In substituting for Si in plane 2 (site 2, 4 Si neighbors) at the a-Ti0.50Si0.50/Si interface, wide sample 4 / r2SCAN / added volume ΔV from the dopant: 6.22 Å3 / energy remaining after the dopant is removed: 0.00056 eV / unsigned residual change in volume following dopant removal: 0.24 Å3